{"formula": "tetraboron carbide (B4C)", "sg": "Cm, no. 8", "case": "Na interstitial", "xc": "HSE06", "remark": "this charge state isn't settled", "closest sodium–boron distance, charge state -1 [angstrom]": 2.00}